Computed values

According to r2SCAN on r2SCAN+rVV10 geometries, a free-standing (100) slab of nonpolar orthorhombic (Pbcn) ZrO2 with 6 cation layers (indexing cell 5.0 × 5.6 × 5.2 Å, biaxial strain: -1.5%, adsorbates: none) (remark: not checked against measurements) has an energy of the bulk counterpart under the same strain above the strain-free bulk P21/c phase of 134.7 meV per cation.